DFT results

Q: What does r2SCAN+rVV10 give for one Li atom on suspended single-layer 1H-WSe₂ with two vertically aligned Se vacancies, one per face (remark: this method missed its lab check)?
A: The binding strength at the deepest site, measured from the isolated atom (positive if bound) is 2.22 eV, the ΔE at the most stable site vs. bulk Li is -0.60 eV and the relative energy of the deepest site (zero: adatom on pristine sheet) is -1.02 eV.